Q: What does HSE03 give for Gd at the Cd position in rock-salt cadmium selenide (1 out of 16)?
A: The cell spin magnetic moment is 7 μ_B and the maximum local spin moment is 7.002 μ_B.